First-principles data

tetragonal PuAsSe (P4/nmm) / DFT-PBEsol / largest atomic magnetic moment 4.62 Bohr magnetons / magnetic polarization J 0.88 T / absolute spin polarisation at the Fermi level 92 % / min(E_non-FM) − EFM 8 meV per magnetic atom
trigonal Na2EuAu2 (P-3m1) / DFT-PBE / largest atomic magnetic moment 6.77 Bohr magnetons / magnetic polarization J 0.00 T / absolute spin polarisation at the Fermi level 0.0 % / min(E_non-FM) − EFM -5 meV per magnetic atom